DFT results

| Formula | Space group | Theory | Remark | K_0 [GPa] |
|---|---|---|---|---|
| Sc5BiSb3Te | Cmcm | PET-OMat-S (machine-learned potential) | - | 62 |
| Th2S2SeH2 | R-3m | PET-OMat-S+D3(BJ) (machine-learned potential) | - | 52 |
| Sc3Ag3TeSe5 | No. 157 | DFT (PBEsol) | - | 72 |
| In5Ga3Se8 | No. 6 | HSE06+D3(BJ) | - | 34 |
| Hg2Zn3Se3Te2 | No. 160 | MACE-MPA-0 (machine-learned potential) | - | 43 |
| Ti8Fe3CoIn4 | No. 1 | PET-OMat-S (machine-learned potential) | - | 98 |
| Ag2Cu3 | No. 129 | PET-OMAD-S (machine-learned potential) | - | 134 |
| BaAgBiS3 | P21/m | PET-OMAD-S+D3(BJ) (machine-learned potential) | - | 51 |
| Cr4Al5 | I4/mmm | r2SCAN meta-GGA | doubtful | 78 |
| Ga2GeBi | No. 122 | SevenNet-l3i5 (machine-learned potential) | - | 53 |
| La2FeGaC | No. 123 | MACE-MPA-0 (machine-learned potential) | - | 74 |
| Al2GeTe | I-42d | MACE-MPA-0 (machine-learned potential) | - | 51 |
| Ta2Ti3NbMo10 | Amm2 | MACE-MPA-0 (machine-learned potential) | - | 236 |
| Ni2CuAl4 | No. 166 | DFT (PBEsol) | - | 138 |
| VCr3Pt12 | No. 229 | DFT (PBEsol) | - | 268 |
| InB3N4 | No. 156 | DFT (PBEsol) | - | 263 |
| AlNbO4 (aluminum niobate) | No. 15 | DFT (PBEsol) | - | 231 |
| IrRh2Zn | No. 119 | PET-OMAD-S (machine-learned potential) | - | 239 |
| MgMoO4 (magnesium molybdate) | No. 15 | PET-MAD-S 1.6+D3(BJ) (machine-learned potential) | - | 57 |
| LaPdGeP | No. 129 | PET-OMat-S (machine-learned potential) | - | 80 |
| HfPd2Ag | P4/mmm | DFT (PBEsol) | - | 167 |
| Co2Pd2Ni5 | No. 12 | EAM (force field) | - | 160 |
| Fe3Co2Pt4Ni | Pmm2 | MACE-MPA-0 (machine-learned potential) | - | 207 |
| Ti2SbTe2 | R-3m | rVV10 | - | 42 |